InScZnO4 (R3m), -1% biaxial strain in the (0001) plane
functional: WC
hole effective mass mh* harmonically averaged over directions: 1.936 mₑ
strain energy per atom: 2.425 meV per atom
mean in-plane stress (negative in compression): -3.199 GPa

C₁₀H₁₄O₄Pt (No. 2), -1% (001) biaxial strain
functional: rVV10
remark: doubtful
hole effective mass mh* harmonically averaged over directions: 2.141 mₑ

C₂H₁₀N₂OSe₃W (No. 14)
functional: r²SCAN+D3(BJ)
hole effective mass mh* harmonically averaged over directions: 3.246 mₑ

Al₄AsInN₄ (No. 82)
functional: GGA-PBEsol
hole effective mass mh* harmonically averaged over directions: 1.877 mₑ
G_VRH: 76.21 GPa
Young's modulus (Voigt–Reuss–Hill average): 195.4 GPa
elastic constant C11: 223.8 GPa
elastic constant C12: 96.34 GPa

As₃Be₄Na (No. 123)
functional: r²SCAN+SOC
hole effective mass mh* harmonically averaged over directions: 0.283 mₑ

Cu₂O₄Sr (No. 88)
functional: GGA-PBEsol
remark: doubtful
hole effective mass mh* harmonically averaged over directions: 6.876 mₑ

MnS₄Y₂ (No. 227), +2% uniaxial deformation along [001]
functional: rSCAN
hole effective mass mh* harmonically averaged over directions: 0.513 mₑ
maximum site-projected spin moment: 4.372 μ_B

C8H12S4 (P-1)
functional: BEEF-vdW
remark: doubtful
hole effective mass mh* harmonically averaged over directions: 2.568 mₑ

FrRb₂SbTe₄ (No. 121)
functional: r²SCAN
hole effective mass mh* harmonically averaged over directions: 1.212 mₑ

ordered Sc₀.₂₅Al₀.₇₅N (No. 160), -1.5% (11-20) biaxial strain
functional: r²SCAN
hole effective mass mh* harmonically averaged over directions: 1.062 mₑ
strain energy per atom: 6.656 meV per atom
mean in-plane stress (negative in compression): -6.083 GPa

C₄H₁₀N₂O₂ (No. 62)
functional: PBEsol+D3(BJ)
hole effective mass mh* harmonically averaged over directions: 3.086 mₑ

NiGaF5 (Immm)
functional: r²SCAN
remark: doubtful
hole effective mass mh* harmonically averaged over directions: 8.420 mₑ